Computed values

LDA gives the scandium indium gallium oxide Sc2InGaO6 (space group P-3m1) a V/N of 12 Å³ per atom.
MACE-MPA-0 (machine-learned potential) gives Ni4InGa intermetallic (space group P-6m2) a lowest Γ-point phonon frequency excluding acoustic modes (imaginary reported as negative) of -77.16 cm⁻¹.